{"compound": "wurtzite ZnO with aluminum substituted on 8.33% of cation sites and a compensating cation-vacancy concentration of 4.17% of cation sites", "system": "stress-free, one quasi-random Zn42Al4O48 cell", "method": "r2SCAN+rVV10", "V/N_cation [Å³]": 23.05, "c/a lattice parameter ratio": 1.602, "mean dimensionless internal parameter, u": 0.3813}
{"compound": "HF_ads → F_ads + H_ads on CoSi(100), Co/Si-terminated", "method": "r2SCAN+rVV10//rev-vdW-DF2", "remark": "the same calculation in rev-vdW-DF2 missed its lab check; the slab's lower magnetic state isn't used", "activation energy (Ea) relative to the adsorbed reactant state [eV]": 0.55, "apparent activation barrier, referenced to the gas-phase reactant [eV]": 0.15}